Simulation summary

WSnSe2Te2 [P3m1] was studied in PBEsol, where its DOS within ~0.2 eV of EF equals 0.355 states/eV per atom.
Within PBE, AuCu₄ [R3̄m] is found to have a DOS within ~0.2 eV of EF of 0.320 states/eV per atom.
A sheet of PbSiSe2Te was studied in LDA, where its DOS within ~0.2 eV of EF equals 0.377 states/eV per atom.
Within PBE, Sn3Se2 [P21/m] is found to have a DOS within ~0.2 eV of EF of 0.223 states/eV per atom.
Within r2SCAN, NiPtSi₂ [Pmn2₁] is found to have a DOS within ~0.2 eV of EF of 0.247 states/eV per atom.
zirconium carbosulfide MAX phase was studied in TPSS, where its DOS within ~0.2 eV of EF equals 0.210 states/eV per atom.
Within LDA, B2 AgSc [Pm3̄m] is found to have a DOS within ~0.2 eV of EF of 0.829 states/eV per atom and a Fermi-surface average of vF of 4.446 10⁵ m/s.
Within PBE, CsLaTi2Se6 [P-6m2] is found to have a DOS within ~0.2 eV of EF of 0.362 states/eV per atom.